Computed values

Cu3OPSe3 (Cm, monoclinic), self-localized electron
functional: r2SCAN meta-GGA
remark: no self-trapped carrier was found
E_trap: 0.00 eV

GaSb (gallium antimonide), interstitial N diffusion, charge state 0, unpaired electrons: 1
functional: HSE06 hybrid DFT
remark: The search reached its limit of time before it had tried every likely hop, so a lower path is likelier than usual; The final single points moved r2SCAN's barrier by +0.23 eV, so it depends on the k-points, or on which electronic state a run finds
activation energy for 3D migration: 0.73 eV